First-principles data

The (010) surface of VW2GeSi5 (space group Fmm2) (20.4 Å film) was studied in HSE06, where its theoretical electronic band gap equals 0.00 eV.
Within HSE06, BaPbHfNbO6 (space group F-43m) is found to have a theoretical electronic band gap of 0.00 eV.
Within rev-vdW-DF2, the (11-20) facet of rhombohedral CuIrS2 (space group R-3m) (14.3 Å thick film) is found to have a theoretical electronic band gap of 0.18 eV.
tetragonal Al5Ni4Ru (space group P4/mmm) was studied in HSE06, where its theoretical electronic band gap equals 0.00 eV.
The (11-20) facet of trigonal BaCo2F6 (space group P-31m) (10.6 Å thick film) was studied in HSE06, where its theoretical electronic band gap equals 4.92 eV.
The (010) surface of Zr3Pt3ZnAl2 (space group Amm2) (6.1 Å film) was studied in HSEsol+SOC, where its theoretical electronic band gap equals 0.00 eV.
A slab cut parallel to the (100) plane of Pd2Sb2Sr (thickness of about 14 Å, with substitution of the outermost Pd by Ni) was studied in PBEsol, where its theoretical electronic band gap equals 0.00 eV.
Within HSE06, the (11-20) facet of hexagonal C3Ca3Se (space group P-6m2) (8.1 Å thick film) is found to have a theoretical electronic band gap of 1.50 eV.
Within HSE12s, monoclinic C3SiTa2W2 (space group C2/m) is found to have a theoretical electronic band gap of 0.00 eV.
Within GFN1-xTB (tight binding), a 2D sheet of MoReS6Se2W2 is found to have a theoretical electronic band gap of 0.00 eV.
Within PBEsol, SrZnBiH (space group P3m1) is found to have a theoretical electronic band gap of 0.48 eV.
The (010) facet of monoclinic O2Y (space group C2/m) (3.7 Å thick film) was studied in LDA, where its theoretical electronic band gap equals 2.62 eV.
Within HSEsol, tetragonal AgRuTi4 (space group P4/mmm) is found to have a theoretical electronic band gap of 0.00 eV.
Within HSEsol, the (10-11) facet of rhombohedral LuO3Y (space group R-3) (9.3 Å thick film) is found to have a theoretical electronic band gap of 4.20 eV.
The (100) facet of tetragonal SbScTe (space group I4/mmm) (8.3 Å thick film) was studied in SCAN+rVV10, where its theoretical electronic band gap equals 0.00 eV.
orthorhombic AsAu4Cs2P (space group Amm2) was studied in TPSS, where its theoretical electronic band gap equals 1.00 eV.
triclinic In2La2LiMg2Pt (space group P1) was studied in HSEsol, where its theoretical electronic band gap equals 0.00 eV.
Within HSE06, the (100) facet of orthorhombic SrZn3 (space group Pmmn) (8.6 Å thick film) is found to have a theoretical electronic band gap of 0.00 eV.
BaSr7Pb2Te10 (space group Amm2) was studied in HSE12s, where its theoretical electronic band gap equals 1.83 eV.
orthorhombic AlGe2La (space group Cmcm) was studied in HSE06, where its theoretical electronic band gap equals 0.00 eV.
Within SCAN, triclinic S3Sb2 (space group P-1) is found to have a theoretical electronic band gap of 2.04 eV. In experiments on S3Sb2 (orthorhombic, Pnma), the band gap is 1.72 eV (298 K, direct).
The (010) facet of orthorhombic CaGaRhY (space group Amm2) (6.0 Å thick film) was studied in PBEsol, where its theoretical electronic band gap equals 0.00 eV.
The (010) facet of monoclinic AlAsInP (space group Cm) (6.1 Å thick film) was studied in HSE06, where its theoretical electronic band gap equals 1.16 eV.
Within HSEsol, Sc8P4SeS3 (space group Fmm2) is found to have a theoretical electronic band gap of 0.00 eV.
The (110) facet of orthorhombic AgIn2SbTe2 (space group Cmc2_1) (13.7 Å thick film) was studied in HISS, where its theoretical electronic band gap equals 1.17 eV.
Within HSE06, trigonal As6Cd6RaSr2 (space group P-31m) is found to have a theoretical electronic band gap of 0.80 eV.
A slab cut parallel to the (110) plane of AlRh2Ta (thickness of about 10 Å, with substitution of the outermost Al by Sn) was studied in PBEsol, where its theoretical electronic band gap equals 0.00 eV.
The (110) facet of orthorhombic Co7Rh3 (space group Amm2) (5.8 Å thick film) was studied in HISS, where its theoretical electronic band gap equals 0.00 eV.
Within HSE06, the (100) facet of tetragonal B2Co2Hf (space group I4/mmm) (6.8 Å thick film) is found to have a theoretical electronic band gap of 0.00 eV.
Within TASK, the (110) facet of monoclinic Bi3SbSc4 (space group P2/c) (10.6 Å thick film) is found to have a theoretical electronic band gap of 0.16 eV.
Within r2SCAN, the (100) facet of orthorhombic AgRb2Se4V (space group Fddd) (4.4 Å thick film) is found to have a theoretical electronic band gap of 0.22 eV.
A 2D sheet of tetragonal AsHf2SiTe2 (space group P-4m2) (2L) was studied in HSE06+D3(BJ), where its theoretical electronic band gap equals 0.00 eV.